Simulation summary

Experimentally, CdI2 (P-3m1) has a shear modulus of 8.51 GPa (CdI2 type, 298 K, Hill average of single-crystal elastic constants, Brillouin scattering). According to LDA, 2H-CdI₂ has a shear modulus (Hill average) of 11.15 GPa, a Young's modulus (Hill average) of 28.63 GPa and an energy relative to the R-3m structure of -0.62 meV/atom.

According to PBEsol, macedonite (PbTiO₃) (uniaxial [110] strain of +1.6%, laterally clamped) (remark: doubtful) has an electron effective mass of 0.82 electron masses.